Calculations on NbRh₁₂V₃ [#229] with DFT (PBEsol) yield a ΔEf of -0.4 eV atom⁻¹. With DFT-LDA, we obtain for GaPd₂Sc [#63] a density of states within about 0.2 eV of the Fermi energy of 0.482 states/eV per atom. With rev-vdW-DF2, we obtain for Se₈SnV₂Zr [#164] (ferromagnetic (0001) planes stacked antiferromagnetically) a magnetization M of 0.0 μB/atom. Calculations on tetragonal O₃SnTi [#99] with SevenNet-l3i5+D3(BJ) (machine-learned potential) yield a lowest ω_opt(Γ) (< 0 if imaginary) of 63.67 cm⁻¹.